{"compound": "VSi2", "space_group": "P6222", "system": "interstitial F, most stable site, F next to 1 Si and 2 V", "method": "r2SCAN meta-GGA", "F vibrational energy ħω (lowest of three modes, frozen host lattice) [meV]": 32, "energy quantum of the second-highest of the three localised fluorine vibrations with the host held fixed [meV]": 62, "energy of the highest of the three local vibrational modes of F in a frozen host lattice [meV]": 67}